Calculated properties

compound & space group & system & functional & remark & result \\
\hline
aluminum(III) oxide (Al$_{2}$O$_{3}$) & R$\bar{3}$, rhombohedral & -3% equibiaxial strain in (0001) & mBJ & doubtful & directional harmonic mean hole mass ⟨1/m$_{h}$*⟩⁻¹ 1.764 m_0 \\
MoCo$_{2}$B$_{4}$ & Immm, orthorhombic & uniaxial strain ∥ [001]: -2% & LDA & - & density of states within about 0.2 eV of the Fermi energy 0.269 states/eV per atom; E$_{strained}$ − E$_{unstrained}$ 5.899 meV per atom; uniaxial tensile stress (negative in compression) -12.21 GPa \\
w-BN & P63mc & -3% biaxial strain in the (0001) plane & PBEsol & - & ε$_{⊥}$ (normal to the (0001) plane) 0.344 % \\
BaAl$_{2}$ZrO$_{6}$ & P4/mmm, tetragonal & - & PBE & - & mean atomic volume 10.7 Å³/atom \\